DFT results

Within WC, a (010) film of Ba3In2Bi4 (about 7 Å thick (on the ordered crystal's own axes), with Al for the outermost In) is found to have a calculated E<sub>g</sub> of 0.23 eV. CuAlSTe (Cc) was studied in WC, where its calculated E<sub>g</sub> equals 1.50 eV. Within r2SCAN meta-GGA, Cs<sub>2</sub>BaI<sub>4</sub> (cesium barium iodide) (C2/m) is found to have a calculated E<sub>g</sub> of 3.86 eV. The (110) surface of Zr6C5 (C2/m) (14.2 Å film) was studied in mBEEF, where its calculated E<sub>g</sub> equals 0.00 eV.